crystal & system & theory & remark & result \\
\hline
Si & Al$_\text{Si}$–Pt$_\text{Si}$ complex, net spin 1 μB at charge 0 and 0 μB at charge -1 & DD-r2SCAN & the spin is unsure & ε(0/−) − E$_{v}$ 0.65 eV; E$_{c}$ − ε(0/−) 0.50 eV \\
Fe on Pd's site in free-standing monolayer PdSe2 (pentagonal) & - & rev-vdW-DF2 & such values missed their lab check & ε(+/0) − E$_{v}$ -0.17 eV; E$_{c}$ − ε(+/0) 1.56 eV; (+1/0) charge transition level relative to the vacuum level -5.77 eV; ε(0/−) − E$_{v}$ 1.33 eV; E$_{c}$ − ε(0/−) 0.06 eV; (0/-1) charge transition level relative to the vacuum level -4.27 eV \\